Formula, Symmetry, Method, Density ρ [g cm⁻³], Energy above the convex hull of competing phases [meV atom⁻¹], Cohesive energy [eV/atom], Density of states at the Fermi level [per eV per atom]
LaZrN₂, R3̄m, r2SCAN, 7.33, -18, 6.56, 0.27